Calculated properties

compound, space group, system, theory, remark, result
Ta2Nb2C3, R3m, -, PBEsol, -, bulk modulus 284 GPa
C-type gadolinium sesquioxide, -, "neutral Li interstitial, 40-atom cell, Gd-rich", PET-OMat-S+D3(BJ) (machine-learned potential), -, formation energy E_f -0.37 eV
Rh, -, "(111) film, about 11 Å thick, with Pt for the outermost Rh", PBE, -, electronic density of states near the Fermi level (within about 0.2 eV) 1.316 states/eV per atom
VTaC₂, #166, "neutral Ta vacancy defect, 28-atom cell", PBE, -, average outward movement of the atoms coordinating the defect site 0.006 Å; maximum displacement of a host atom from its unrelaxed position 0.150 Å
ordered Al₀.₂₅Ga₀.₇₅P, #215, "Fe on the Al site, 1 in 4", PBE, "doubtful: the moment doesn't fit the electron count, so bands are partly filled on this k-mesh", total magnetic moment per cell 3.889 μ_B; highest spin magnetic moment among all atomic sites 2.936 μ_B
CoNi (10-10) surface, #166, 4.2 Å film, PBEsol, -, average nearest-neighbor distance ⟨d_NN⟩ 2.345 Å; film thickness (nucleus to nucleus) 3.205 Å; shortest interatomic distance 2.325 Å
ZrSnS₄, #10, "two-dimensional (2D) nanosheet, 2 layers", r2SCAN+rVV10, -, cleavage energy E_cl 0.28 J m⁻²
Bi3SbTe6, Pm, "sheet, 2 layers", PBEsol+D3(BJ), -, ionization potential (IP) 4.93 eV
CGeSi₄ (010) surface, #44, 7.2 Å film, PET-OMat-S (machine-learned potential), -, surface energy per unit area 1.11 J m⁻²
GeSi₂N₄, #160, "neutral N vacancy defect (site 1 of 4), 28-atom cell, from the pure elements", PET-OMAD-S (machine-learned potential), -, formation energy E_f 2.56 eV
W₃GeSi₅, #8, -, PBEsol, doubtful, electronic density of states near the Fermi level (within about 0.2 eV) 0.102 states/eV per atom
BiIn₂SbTe₆, #8, "two-dimensional (2D) nanosheet, 1 layer", rev-vdW-DF2, doubtful, electron affinity (EA) 5.09 eV